HISS gives a Si DB (N_3 back-bonds) with added S, Si3N4 on polar GaN, near-interface (interface 2 between GaN (N face, (000-1)) and amorphous Si3N4, 1.0 Å into the Si3N4) (remark: one site in one model; the site was built around H, so may be tight; a lower structure may be missing; not checked against measurements) an Eb(S) at constant q = 0 (vs. free S atom, Eb > 0 means bound) of 3.05 eV.